DFT results

* ULa₂Cs₃S₆ (C2/m, no. 12): r²SCAN+rVV10 energy above hull (E_hull) 4 meV/atom, cohesive energy 4.98 eV per atom, calculated density 4.83 g/cm³, heat of formation with spin-orbit effects included -2.037 eV per atom
* TlPuS₂O₈ (C2/m, no. 12): HSE06 calculated E_gap 3.73 eV
* ordered Na₁.₅Li₁.₅AlF₆ (Ia3̄d, no. 230): r²SCAN average QTAIM charge of Na 0.91 e, average QTAIM charge of Li 0.91 e, average QTAIM charge of Al 2.64 e, average QTAIM charge of F -0.89 e
* Y₃CaSe₄ (Cmmm, no. 65): r²SCAN intraband plasma frequency 4.80 eV, RMS Fermi velocity 7.20 ×10⁵ m/s, figure of merit ρ0λ 16.3 ×10⁻¹⁶ Ω m², ωp,min 4.53 eV, maximum plasma frequency 5.17 eV, figure of merit ρλ along the optimal transport axis 14.3 ×10⁻¹⁶ Ω m²